CaHfSe₃ [P6₃/mmc]; r²SCAN+rVV10; reflectivity (450 nm) 33 %; reflectivity (550 nm) 32 %; reflectivity (633 nm) 28 %; reflectivity (650 nm) 27 %
Ca2Cu3ZnP4 [P-4m2]; r2SCAN; reflectivity (450 nm) 40 %; reflectivity (550 nm) 37 %; reflectivity (633 nm) 32 %; reflectivity (650 nm) 32 %
MgNbRuRh [F4̄3m]; r2SCAN; reflectivity (450 nm) 59 %; reflectivity (550 nm) 54 %; reflectivity (633 nm) 51 %; reflectivity (650 nm) 52 %
PdAuSn₂ [P3̄m1]; r2SCAN; reflectivity (450 nm) 67 %; reflectivity (550 nm) 74 %; reflectivity (633 nm) 73 %; reflectivity (650 nm) 73 %
Mg₄Ga₅Al₂ [P2/m]; r2SCAN; reflectivity (450 nm) 78 %; reflectivity (550 nm) 85 %; reflectivity (633 nm) 87 %; reflectivity (650 nm) 87 %
ScMoC₂ [R3̄m]; r2SCAN; reflectivity (450 nm) 42 %; reflectivity (550 nm) 48 %; reflectivity (633 nm) 48 %; reflectivity (650 nm) 47 %
Ti2Se2S [R-3m]; r²SCAN+rVV10; reflectivity (450 nm) 39 %; reflectivity (550 nm) 39 %; reflectivity (633 nm) 39 %; reflectivity (650 nm) 39 %
NbMoC [Fdd2]; r2SCAN; reflectivity (450 nm) 52 %; reflectivity (550 nm) 53 %; reflectivity (633 nm) 54 %; reflectivity (650 nm) 54 %
La₄GeAs₂Se [P2/m]; r²SCAN+rVV10; reflectivity (450 nm) 32 %; reflectivity (550 nm) 29 %; reflectivity (633 nm) 32 %; reflectivity (650 nm) 32 %
Mg₄Pd₅Ga [P4/mmm]; r2SCAN; reflectivity (450 nm) 46 %; reflectivity (550 nm) 62 %; reflectivity (633 nm) 71 %; reflectivity (650 nm) 72 %
YMg₄Rh [Pmma]; r2SCAN; reflectivity (450 nm) 54 %; reflectivity (550 nm) 61 %; reflectivity (633 nm) 63 %; reflectivity (650 nm) 64 %
NbFe [Pm3̄m]; r2SCAN; reflectivity (450 nm) 53 %; reflectivity (550 nm) 52 %; reflectivity (633 nm) 52 %; reflectivity (650 nm) 54 %
LiNi6Si6 [P6/mmm]; r2SCAN; reflectivity (450 nm) 40 %; reflectivity (550 nm) 45 %; reflectivity (633 nm) 53 %; reflectivity (650 nm) 56 %
CaMgPd₂ [P4/mmm]; r2SCAN; reflectivity (450 nm) 51 %; reflectivity (550 nm) 63 %; reflectivity (633 nm) 70 %; reflectivity (650 nm) 71 %
TaWB [Cmcm]; r2SCAN; reflectivity (450 nm) 50 %; reflectivity (550 nm) 51 %; reflectivity (633 nm) 53 %; reflectivity (650 nm) 53 %
YRh₄Sn₃ [R3̄m]; r2SCAN; reflectivity (450 nm) 46 %; reflectivity (550 nm) 44 %; reflectivity (633 nm) 44 %; reflectivity (650 nm) 45 %